Crystal & Space group & System & Theory & Remark & Result \\
\hline
Sr3Co2O4Cl2 & #139 & (1 0 1) slab, 7.6 Å thin film & HSE12s & doubtful: the run may have ended in a false, metastable or unconverged electronic or spin state & maximum local spin moment 2.629 μ_B \\
Si5C3 & #156 & neutral silicon vacancy (site 3 of 5), 32-atom simulation cell, Si-rich chemical potentials & r2SCAN meta-GGA & - & formation enthalpy -2.15 eV \\
A15 Nb3Si & Pm-3n & Mg substituting for Si, 1 in 8 & HSE06 hybrid DFT & - & D(E) averaged from about 0.4 eV below to about 0.4 eV above EF 0.855 states/eV per atom \\
Ge9Si5 & #8 & neutral silicon-on-germanium antisite defect (site 8 of 9), 42-site supercell & r2SCAN meta-GGA & - & computed maximum bandgap in the neighbourhood of the Fermi energy 0.717 eV; computed HOMO-LUMO gap 0.717 eV \\